First-principles data

Compound; Symmetry; Theory; Remark; Result
cubic ordered ZnTe₀.₁₂₅Se₀.₈₇₅; F-43m, #216; HSE; -; "phonon thermal conductivity in the direction of highest conductivity at 300 K from HSE06 Boltzmann transport calculations 12.72 W/m-K; increase in lattice thermal conductivity on isotopic purification at 300 K (HSE06) 4.6 %"
trigonal Tb₁₁CdAuGe₁₁O₄₂; P-3m1, #164; r²SCAN; 4f moments left out; magnetization M 0.0 μ_B/atom
hexagonal Mg₃HfNi₈Ga₄; P-6m2, #187; r²SCAN, Reuss's bound at 300 K; -; r2SCAN Reuss-averaged bulk modulus at 300 K 99.4 GPa
orthorhombic GeSe₃; Pbcm, #57; HSE06+D3; -; volume 27 Å^3/atom